With r2SCAN+rVV10, we obtain for a P42/mnm MgF2(100)/Fm-3m NiSi2(110) junction (remark: an idealized interface; this method failed its lab check) an inverse interface capacitance with relaxed ions of 4.1 m²/F and an added equivalent oxide thickness with relaxed ions of 1.4 Å.

Calculations on a Fm-3m CaF2(111)/P-6m2 WN(0001) junction with r2SCAN+rVV10 (remark: an idealized interface; this method failed its lab check) yield an inverse interface capacitance with relaxed ions of -3.2 m²/F and an added equivalent oxide thickness with relaxed ions of -1.1 Å.

With r2SCAN+rVV10, we obtain for P31c Si3N4(10-10) on Im-3m Nb(110) (remark: an idealized interface; this method failed its lab check) an inverse interface capacitance with relaxed ions of -0.3 m²/F and an added equivalent oxide thickness with relaxed ions of -0.1 Å.

Calculations on a P42/mnm TiO2(101)/Fm-3m Pd(111) junction with r2SCAN+rVV10 (remark: it rests on a soft mode; an idealized interface; this method failed its lab check) yield an inverse interface capacitance with relaxed ions of 0.4 m²/F and an added equivalent oxide thickness with relaxed ions of 0.1 Å.

With r2SCAN+rVV10, we obtain for a P21/c HfO2(11-1)/Im-3m Ta(100) junction (remark: an idealized interface; this method failed its lab check) an inverse interface capacitance with relaxed ions of -0.5 m²/F and an added equivalent oxide thickness with relaxed ions of -0.2 Å.

With r2SCAN+rVV10, we obtain for a P63/mmc BN(0001)/Fm-3m Al(111) junction (remark: an idealized interface; this method failed its lab check) an inverse interface capacitance with relaxed ions of 3.7 m²/F and an added equivalent oxide thickness with relaxed ions of 1.3 Å.

Calculations on a Fm-3m CaF2(110)/Im-3m Ta(110) junction with r2SCAN+rVV10 (remark: an idealized interface; this method failed its lab check) yield an inverse interface capacitance with relaxed ions of -1.7 m²/F and an added equivalent oxide thickness with relaxed ions of -0.6 Å.

Calculations on a Pnma YScO3(100)/Fm-3m Rh(110) junction with r2SCAN+rVV10 (remark: an idealized interface; this method failed its lab check) yield an inverse interface capacitance with relaxed ions of 0.3 m²/F and an added equivalent oxide thickness with relaxed ions of 0.1 Å.

Calculations on a P31c Si3N4(10-10)/Pnma SrRuO3(100) junction with r2SCAN+rVV10 (remark: an idealized interface; this method failed its lab check) yield an inverse interface capacitance with relaxed ions of -1.0 m²/F and an added equivalent oxide thickness with relaxed ions of -0.3 Å.

With r2SCAN+rVV10, we obtain for a Fm-3m CaF2(111)/Fm-3m Au(111) junction (remark: an idealized interface; this method failed its lab check) an inverse interface capacitance with relaxed ions of 2.0 m²/F and an added equivalent oxide thickness with relaxed ions of 0.7 Å.

Calculations on Cmc21 Si2N2O(110) on Im-3m Mo(100) with r2SCAN+rVV10 (remark: an idealized interface; this method failed its lab check) yield an inverse interface capacitance with relaxed ions of -1.7 m²/F and an added equivalent oxide thickness with relaxed ions of -0.6 Å.

Calculations on a Fm-3m SrF2(111)/P42/mnm MoO2(001) junction with r2SCAN+rVV10 (remark: an idealized interface; this method failed its lab check) yield an inverse interface capacitance with relaxed ions of -0.4 m²/F and an added equivalent oxide thickness with relaxed ions of -0.1 Å.